DFT results

* tetragonal Sn2PbSrO6 [#121], +3% biaxial strain in the (100) plane, other dimensions held: DFT (LDA) hole mass (harmonic mean over directions) 1.473 m_e
* monoclinic CuMgKO2 [#13]: DFT-PBEsol (remark: doubtful) hole mass (harmonic mean over directions) 0.931 m_e
* orthorhombic LiSb3O4Br2 [#38], -1% biaxial strain in the (100) plane: r²SCAN+D4+SOC hole mass (harmonic mean over directions) 0.778 m_e, energy relative to the unstrained cell 1.569 meV/atom, mean in-plane stress, positive in tension -1.488 GPa
* orthorhombic BaP2O4H4 [#68], -1% uniaxial strain along [001]: rev-vdW-DF2 hole mass (harmonic mean over directions) 1.510 m_e, energy relative to the unstrained cell 0.259 meV/atom, uniaxial stress, positive in tension -0.449 GPa
* VPO5 [P42/mbc], +2% uniaxial strain along [001]: DFT (r2SCAN) hole mass (harmonic mean over directions) 4.934 m_e, energy relative to the unstrained cell 2.877 meV/atom, uniaxial stress, positive in tension 3.676 GPa
* monoclinic TiGeO4 [#14]: SCAN hole mass (harmonic mean over directions) 1.665 m_e
* BaLiBiTe3 [P21/m]: DFT (r2SCAN) hole mass (harmonic mean over directions) 0.748 m_e
* tetragonal NbRb3O4 [#121]: DFT (r2SCAN) hole mass (harmonic mean over directions) 3.855 m_e, shear modulus (Hill average) 7.84 GPa, Young's modulus (Hill average) 21.73 GPa, elastic constant C11 41.89 GPa, elastic constant C12 25.34 GPa